First-principles data

We ran DFT (r2SCAN) on a (11-20) slab of NiAgCu2In2 in P3m1, #156 (4.4 Å film) and found that its surface energy is 0.93 J/m².
We ran DFT (r2SCAN) on the (110) surface of LaScZn2 in P4/mmm (7.3 Å film) and found that its surface energy is 1.02 J/m².
We ran HISS on a (101) slab of Y5CuGa4 in P4/mmm, #123 (13.7 Å film) (remark: doubtful: it includes the strain energy of another functional's geometry) and found that its surface energy is 1.37 J/m².
We ran SCAN+rVV10 on a (100) slab of CsCNSe in Pnma, #62 (4.0 Å film) (remark: doubtful: it includes the strain energy of another functional's geometry) and found that its surface energy is 0.17 J/m².
When a (100) slab of ScCo2BSi in I4mm, #107 (7.2 Å film) is calculated with DFT (r2SCAN), the surface energy is 2.67 J/m².
When a (010) slab of Ca2NiC2 in P-3m1, #164 (4.4 Å film) is calculated with DFT-PBEsol, the surface energy is 0.67 J/m².
When a (110) slab of Pb4SSe2Te in P4/mmm, #123 (9.2 Å film) is calculated with hybrid DFT (HSE06), the surface energy is 0.16 J/m².
When the (110) surface of BaCaZnAs2 in Cmc21 (16.7 Å film) is calculated with TM (remark: doubtful: it includes the strain energy of another functional's geometry), the surface energy is 1.00 J/m².
When a (100) slab of Pt8PdAl2 in C2/m, #12 (13.3 Å film) is calculated with DFT-PBEsol, the surface energy is 2.14 J/m².
When a (001) slab of V3Cr2 in I4/mmm, #139 (14.5 Å film) is calculated with DFT (r2SCAN), the surface energy is 2.77 J/m².
When a (010) slab of Ba3MgGe2 in Ibam, #72 (15.3 Å film) is calculated with DFT-PBEsol, the surface energy is 0.43 J/m².
When the (100) surface of MgPbS2 in C2/m (5.6 Å film) is calculated with DFT-PBEsol, the surface energy is 0.21 J/m².